Crystal  Space group  Theory  Calculated energy band gap [eV]
rhombohedral AlSc$_2$InSb$_4$  #160  HISS  1.2